## KNa2YBr3Cl3 [P1]
HSE06 results
average distance from Br to its 4 nearest neighbors: 3.015 angstrom